Computed values

crystal, system, method, remark, initial-state O 1s binding-energy shift (relative to its element's mean in the defect-free film) [eV], initial-state O 1s binding-energy shift (relative to the same atom without the defect) [eV]
underdense amorphous InGaZnO4 of density 5.24 g/cm³, "O atom (bonded to 2 Ga and 1 Zn; 3.61 Å from the defect) at an O vacancy (charge 0; the missing O was bonded to 1 In and 2 Zn; nearest metals In at 1.7 Å, Zn at 1.7 Å, Zn at 2.9 Å, Ga at 3.1 Å and Ga at 3.3 Å)", r2SCAN, not checked against measurements; a learned potential made the glass; with the core hole its sign may differ, 1.01, 0.57